DFT results

[r2SCAN on HSE06 geometries] wurtzite GaN [P63mc], Si on N's site, charge 0, spin 1/2, about C1 symmetry, nucleus: Ga with 3 N at 1.93 to 1.96 Å and 1 Si at 2.23 Å, 2.23 Å from the atom with the most spin: quadrupole coupling eQVzz/h of ⁶⁹Ga = 12.4 MHz, net spin on the atom (in its Voronoi cell) = 0.036 electrons